Calculated properties

| Compound | Symmetry | System | Method | Remark | Result |
|---|---|---|---|---|---|
| orthorhombic calcium vanadium boride CaV$_{2}$B$_{6}$ | Immm, No. 71 | - | OFR2 | - | formation energy per atom -0.60 eV/atom |
| Ta3NbMoS10 | R3m | neutral S vacancy (site 4 of 10), 45-atom cell, from the pure elements | HSE06+D3(BJ) | doubtful: it includes the strain energy of another functional's geometry | defect formation enthalpy ΔH$_{f}$ 3.17 eV |
| rutile WO$_{2}$ | P4$_{2}$/mnm, No. 136 | - | OFR2 | - | average DOS within approximately ±0.4 eV of the Fermi level 0.312 states/eV per atom |
| tetragonal Sc-Co-Sn compound ScCo$_{2}$Sn | P4/mmm, No. 123 | - | DFT (PBEsol) | - | average DOS within approximately ±0.4 eV of the Fermi level 0.599 states/eV per atom; spin polarisation in the vicinity of the Fermi level 11.39 %; Voigt–Reuss–Hill shear modulus 66.16 GPa; Hill Young's modulus E$_{H}$ 172.7 GPa; second-order elastic constant C$_{11}$ 233.4 GPa; second-order elastic constant C$_{12}$ 85.11 GPa |
| rhombohedral Co-Pd-Ni compound Co$_{2}$Pd$_{2}$Ni$_{3}$ | R3m, No. 160 | - | EAM (force field) | - | second-order elastic constant C$_{44}$ 54.33 GPa; ν (Hill average) 0.336; longitudinal wave velocity of the polycrystalline aggregate 4.978 km s⁻¹; polycrystalline shear wave velocity 2.475 km s⁻¹; θ$_{D}$ from the mean sound velocity 358.3 K |
| rhombohedral ZrSHCl | R3m, No. 160 | - | r2SCAN+D3(BJ) | - | calculated largest gap near E$_{F}$ 2.453 eV; calculated HOMO-LUMO gap 2.453 eV |
| tetragonal calcium ruthenium iron silicide CaRuFeSi$_{2}$ | I$\bar{4}$m2, No. 119 | Co substitutional on Fe, 1-in-5 replacement | r2SCAN meta-GGA | - | substitutional energy -2.14 eV |
| (001) orthorhombic Sc-Ti compound ScTi$_{3}$ surface | Pmmn, No. 59 | thickness t = 20.9 Å | r2SCAN meta-GGA | - | γ$_{surf}$ 1.72 J/m2 |